DFT results

Task: estimate the HISS result for Zn on the Mg site (13-fold site) in Mg<sub>4</sub>CuIn [C2/c] (1 of 16 replaced).
Answer: D(E) averaged from about 0.4 eV below to about 0.4 eV above E<sub>F</sub> 0.299 states/eV per atom

Q: What does HSE06 hybrid DFT give for TaPd<sub>9</sub>Sb<sub>2</sub> [P4/mmm]?
A: The D(E) averaged from about 0.4 eV below to about 0.4 eV above E<sub>F</sub> is 0.393 states/eV per atom.

Task: estimate the r2SCAN meta-GGA result for TaNiP [Pnma].
Answer: D(E) averaged from about 0.4 eV below to about 0.4 eV above E<sub>F</sub> 0.302 states/eV per atom

Q: What does HSE06 hybrid DFT give for Zn on the Al site in In<sub>2</sub>AlSb<sub>3</sub> [P1] (1 of 6 replaced)?
A: The D(E) averaged from about 0.4 eV below to about 0.4 eV above E<sub>F</sub> is 0.341 states/eV per atom.